Computed values

Task: estimate the HSE result for N on O's site in Nd(SO4)(OH) (space group P21/c) (site 4e at 0.2 0.07 0.95) (remark: 4f levels left out).
Answer: (+3/+2) defect level above the top of the valence band 0.66 eV, (+3/+2) defect level below the bottom of the conduction band 6.72 eV, (+2/+1) defect level above the top of the valence band 1.77 eV, (+2/+1) defect level below the bottom of the conduction band 5.61 eV, (+1/0) defect level above the top of the valence band 2.09 eV and (+1/0) defect level below the bottom of the conduction band 5.29 eV